Formula; System; Method; Mean Bader charge on Ga atoms [e]; Mean Bader charge on Zn atoms [e]; Mean Bader charge on Sn atoms [e]; Mean Bader charge on N atoms [e]
GaN in the flat-layer P6_3/mmc-type hexagonal structure (planarity imposed), with Zn on 4.17% and Sn on 4.17% of cation sites; relaxed lattice parameters and positions (zero stress), one Ga44Zn2Sn2N48 SQS, no configurational averaging; r2SCAN+rVV10; 1.70; 1.14; 2.16; -1.70